{"formula": "P42/mnm phase of SnO₂ in which arsenic substitutes for 2.08% of the tin atoms (5.7×10²⁰ dopants per cm³)", "case": "periodic array of neutral dopants, at the undoped r2SCAN lattice, no spin-orbit coupling", "xc": "LAK on r²SCAN geometries", "remark": "the same calculation in HSE06 missed its lab check", "electron optical mass parallel to c for the rigid-band host at equal carrier concentration [m_e]": 0.309, "optical effective mass perpendicular to the c axis (undoped host, rigid bands, same electron concentration) [m_e]": 0.376}
{"formula": "bare Ir(111)", "case": "C atom (bonded to O and 2 C, and to Ir of the surface; C-O 1.44 Å, C-C 1.50 to 1.51 Å, C-surface Ir 2.18 Å; one of 2 alike) of intact adsorbed Ir(acac)3, coverage 0.63 per nm²", "xc": "PBEsol ΔSCF on r²SCAN+rVV10 geometries", "remark": "its lab check passed, but had no case like this", "C 1s BE (vs. EF, one-point calibration to experiment) [eV]": 285.32}